Calculated properties

gas-phase dissociative ionization e⁻ + Fe(OH)(Me-amd) → Fe(OH) + Me-amd⁺ (rearranged) + 2 e⁻, Me-amd: N,N'-dimethylacetamidinato | ωB97M-V//ωB97X-D3(BJ) (remark: not checked against measurements; a ground state's spin is unsure) | minimum energy thermochemically required for the reaction at 0 K 12.36 eV
Ir(111), with a quarter layer of O in fcc hollows (2×2), Cl atom (bonded to W; Cl-W 2.26 Å; one of 2 alike) of intact adsorbed WCl5, coverage 0.98 per nm² | PBEsol ΔSCF on r2SCAN+rVV10 geometries (remark: its lab check passed, but had no case like this; a bond of the surface opens) | Cl 2p3/2 binding energy (referenced to the Fermi level, calibrated to one measured line) 198.18 eV
gas-phase dissociation HfCl3(NHtBu) → HfCl3 + NHtBu | PBE0-D3(BJ)//ωB97X-D3(BJ) (remark: not checked against measurements) | bond dissociation energy at 0 K 4.44 eV
adsorbed SiH3 on the NH-terminated TiN(111) surface, with NH groups occupying all of the next N positions, intact molecule, surface coverage 1.08 nm^-2 | vdW-DF2 (remark: an idealized termination) | shortest bond from adsorbate Si to surface N 1.76 Å
bare Ru(0001) surface, Mo atom (in Cl3Mo; bonded to 3 Cl, and to 3 Ru of the surface) of the adsorbed product of the step MoCl4* → MoCl3* + Cl* (earlier: MoCl5 dissociates at its bond to Cl), surface concentration Γ = 0.99 nm⁻² | RPBE ΔSCF on r2SCAN+rVV10 geometries (remark: not checked against measurements; the product may have lower forms; less sure for a transition metal in a compound) | vacuum-referenced Mo 3d5/2 binding-energy shift from Mo bonded to 6 C in gas-phase molybdenum hexacarbonyl (using the adsorbate-free surface's work function) -1.67 eV
dissociation of adsorbed CHNH2 into adsorbed CNH2 and an adsorbed H atom on Si-terminated IrSi(011) (axes b < a < c) | harmonic transition-state theory on rev-vdW-DF2 (remark: this method missed its lab check on barriers) | log10(k1/s⁻¹), forward step, T = 200 °C 2.6 | log10(k1/s⁻¹), forward step, T = 300 °C 4.6 | log10(k1/s⁻¹), forward step, T = 400 °C 6.0 | common logarithm of the rate constant of the back reaction in s⁻¹ per site, at 300 °C and unit coverages 4.5
zinc blende InP [F-43m], In-site Nb, charge state +2, free-carrier scattering neglected | r2SCAN + T-matrix and Boltzmann transport (remark: this method missed its lab check on dopants that give free carriers; the defect's scattering is probably a little low) | number density of defects degrading the 300 K lattice thermal conductivity by 10% 3.8e+18 cm^-3 | number density of defects degrading the 300 K lattice thermal conductivity by 50% 5.1e+19 cm^-3
amorphous In-Ga-Zn oxide (In:Ga:Zn = 2:1:3), H atom (of a hydroxyl; nearest O at 1.059 and 1.34 Å; its O has Zn at 2.03 Å (which has 3 O), Zn at 2.08 Å (5 O), Zn at 2.09 Å (4 O), Zn at 2.20 Å (5 O)) at interstitial H (charge -1; as a hydroxyl; nearest metals Zn at 2.3 Å, Zn at 2.4 Å, Zn at 2.5 Å, In at 2.5 Å and Zn at 2.7 Å) | DFT (r2SCAN) (remark: such values missed their lab check, which had only other elements; a learned potential made the glass; it may ionize in a larger cell; metals trap two of the electrons, and in HSE06 such forms are almost never as stable as charge +1; includes a lasting rearrangement of the glass) | nuclear quadrupole coupling constant C_Q of ²H 0.090 MHz | ηQ 0.03
alpha-quartz SiO2 [P3221], Si-site Sb, most stable geometry for each charge state | hybrid DFT (HSE06) (remark: the supercell may bias an open shell's anisotropy; not checked against measurements) | change in defect formation energy at -1.5% volumetric strain under hydrostatic deformation, charge state 0 50 meV | change in defect formation energy at +1.5% volumetric strain under hydrostatic deformation, charge state 0 -47 meV | E_form(ε_biax = -2%) − E_form(ε_biax = 0), (001) plane, q = 0 69 meV | E_form(ε = -1%) − E_form(ε = 0), uniaxial σ ∥ [100], q = 0, lowest-energy orientation 4 meV | E_form(ε = +1%) − E_form(ε = 0), uniaxial σ ∥ [100], q = 0, lowest-energy orientation -22 meV
Ge(100) (bare, buckled dimers, p(2×2)) vs. SiO2 (amorphous, 4.1 OH nm⁻²), initial uptake of Ge2H6 with no inhibitor, gas-phase precursor at a pressure of 10 Pa | transition-state theory on rev-vdW-DF2//r2SCAN+rVV10 (no better than guessing on published processes) (remark: this method missed its lab check on sticking probabilities; first steps on ideal surfaces, not a film's selectivity; one patch of a glass that a learned potential made; the limits are for a further step that takes 1 s or no time; the slab has a lower form; this approach missed its lab check on selectivity; uptake on bare Ge may be too low) | lower bound on log10 of the ratio of the uptake rate on bare Ge to that on SiO2 at 400 °C 6.9 | lower bound on log10 of the ratio of the uptake rate on bare Ge to that on SiO2 at 500 °C 4.5 | lower bound on log10 of the ratio of the uptake rate on bare Ge to that on SiO2 at 600 °C 2.7 | upper-bound log10 relative uptake rate on clean, unpassivated Ge with respect to SiO2 at 400 °C 10.3 | upper-bound log10 relative uptake rate on clean, unpassivated Ge with respect to SiO2 at 500 °C 9.3 | upper-bound log10 relative uptake rate on clean, unpassivated Ge with respect to SiO2 at 600 °C 8.5
hydroxylated α-Al2O3(0001), with 15.3 bridging OH per nm², after adsorbing 5.8 HF per nm², 1.37 nm² cell | HSE06//r2SCAN+rVV10 (remark: a rebuilt layer, which a real surface needn't reach) | vacuum-referenced VBM of the slab's upper half -7.99 eV | local LUMO energy in the slab's upper half (vacuum level as zero) -0.97 eV
gas-phase reaction Zr(SiH3)(NMe2)3 → Zr(SiH3)(NMe2)2 + NMe2 | a collision-limit estimate on CCSD(T)//PBE0-D3(BJ) (remark: not checked against measurements) | log10 of the upper limit to the high-pressure-limit rate constant (s⁻¹) at 200 °C -23.5 | log10 of the upper limit to the high-pressure-limit rate constant (s⁻¹) at 300 °C -15.8 | log10 of the upper limit to the high-pressure-limit rate constant (s⁻¹) at 400 °C -10.4
Al7InN8 [Cm], interstitial Cl atom, atomically ordered alloy | DFT (r2SCAN) | shortest Cl–N separation, defect charge +1 1.71 Å | shortest Cl–N separation, defect charge 0 2.08 Å | shortest Cl–Al separation, defect charge -1 2.07 Å
unsupported 2-cation-layer HfO2 (100) slab cleaved from the antipolar Pbca phase, 10.0 x 5.2 x 5.0 Å reference cell for hkl, uncovered surfaces | LDA on r2SCAN+rVV10 geometries (remark: not checked against measurements) | surface energy (mean of both faces) 2.0 J/m2 | ΔE vs. bulk monoclinic (P21/c) 1666.8 meV per cation | parent-crystal ΔE vs. bulk monoclinic (P21/c) 28.9 meV per cation | absolute vacuum-level difference between the two surfaces 0.00 eV
GeSi3 [P-4m2], Si-site Ru, ordered alloy, 4-fold Si-coordinated 1c site, mean host bond length 2.36 Å | DFT (r2SCAN) (remark: may be far off, from a poor partition) | Q_Bader(Ru), q = 0 -1.30 e
GaAs [F-43m], Ti on Ga's site at the coherent twin boundary on (111), a rotation twin, charge +1 | HSE06 on r2SCAN geometries (VASP) (remark: not checked against measurements; uncertain by about 0.005 eV from the potential step across the fault) | dopant segregation energy at the site closest to the fault plane, taken from the side of the polar fault with the lower dopant energy, negative values meaning segregation is favored -0.062 eV
amorphous form of InGaZnO4, In atom (bonded to 6 O; 3.98 Å from the defect) at an O vacancy (charge 0; the missing O was bonded to 2 In, 1 Ga and 1 Zn; nearest metals In at 2.0 Å, In at 2.1 Å, Ga at 2.4 Å, Zn at 2.4 Å and In at 3.2 Å) | DFT (r2SCAN) (remark: not checked against measurements; a learned potential made the glass; with the core hole its sign may differ) | In 1s BE shift (initial state only) vs. mean In BE of the defect-free film 0.09 eV | initial-state In 1s core-level binding energy shift relative to the same atom in the defect-free structure 0.02 eV
amorphous Si3N4 with 4.3 NH2 and 4.3 NH per nm², reaction Mo(CO)6 → MoC6O6(NH2)* (in which the surface's Si-N bond parts, with what it took from the surface in brackets) at a full inhibitor layer of acetic acid (bound by AcOH + NH2* → C2H3O2* + NH3; 4.3 per nm²), 1.16 nm² cell, gas at 10 Pa | transition-state theory on optB88-vdW//r2SCAN+rVV10 (remark: not checked against measurements; its edge-sharing tetrahedra may be unusually reactive; one patch of a glass that a learned potential made; the slab has a lower form; with estimated vibrations) | lg(r_net / s⁻¹) per site, competing pathways excluded, T = 150 °C -12.5 | lg(r_net / s⁻¹) per site, competing pathways excluded, T = 250 °C -10.2 | lg(r_net / s⁻¹) per site, competing pathways excluded, T = 350 °C -8.9
intermediate in the aqueous cleavage of the Si-Ge bond of Si(GeH3)(OH)2-GeH3 (a cluster model of SiGe) by water (helped by HF), 3 further explicit waters, etchant at 1 mol/L, direct path with no adduct; at this point: with the bond broken and a new group on the center | ωB97M-V/SMD//B3LYP-D4 | partial charge on the central Si from IAO population analysis 1.56 e | IAO charge on the leaving Ge -0.35 e
interstitial H in amorphous In-Ga-Zn oxide (In:Ga:Zn = 1:4:1), 174-atom sample no. 5, Fermi level at the conduction band minimum, against ½H2 | DFT (r2SCAN) (remark: a learned potential made the glass; not checked against measurements) | lowest defect formation energy over all sites, charge state +1 -1.09 eV | formation energy at the most stable site in charge state -1 (hydride only at charge -1) 0.59 eV
H/Si(111) at 1 ML coverage (one H atop each surface Si), band of the Si-H stretch of SiH bonded to three Si (5 modes per cell) at the reacting site before the step Si-H* + Hf(NEtMe)4 → Si-Hf(NEtMe)3* + HNEtMe, simulation cell of 1.2 nm² | DFT (PBEsol) (remark: not checked against measurements) | surface-normal component of the infrared intensity per cell 58 km/mol
gaseous CNMe, name: methyl isocyanide | r2SCAN-D4//ωB97X-D3(BJ) (remark: not checked against measurements; the ion is at best metastable; a dipole-bound anion wouldn't show in this basis) | adiabatic EA with the anion optimized to a complex of weakly interacting fragments -0.10 eV
Pca2₁ HfO2 with In on 6.25% and Nb on 6.25% of the cation sites, stress-free, one Hf28In2Nb2O64 SQS, homogeneous ferroelectric reversal along the tetragonal-mediated path | r2SCAN+rVV10 (remark: the tetragonal structure is distorted) | VTS per cation 33.37 Å^3 | computed band gap Eg (at the transition state) 3.6 eV
atomic Cl adsorbed on Si-terminated MnP-type RhSi(011) (axes b < a < c) | RPBE//rev-vdW-DF2 (remark: the same calculation in rev-vdW-DF2 missed its lab check) | chemisorption or physisorption energy (negative if bound) -3.30 eV | energy of formation from HCl(g) and H2(g) -1.10 eV